First-principles data

Within HSE06, V_O with 2 N substituting for 2 adjacent O, near the amorphous La₂O₃/amorphous SiO₂ interface (1.8 Å from interface 1 on the amorphous La₂O₃ side) (remark: one site in one model; the glass itself may hold the carrier; a lower electronic state wasn't relaxed; the defect moves or rebonds away from this site; includes a wider rearrangement of the stack; this method missed its lab check) is found to have a thermodynamic transition level ε(0/-2) relative to the valence band maximum of amorphous La₂O₃ of 4.48 eV.